compound	method	log₁₀ of the gate current density J_g in A/cm²
gate stack of 2 nm HfO2 on 1.3 nm SiO2 with isolated Zr dopants in the HfO2	HSE06 trap levels in a multiphonon trap-assisted tunnelling and Tsu-Esaki device model	-2.94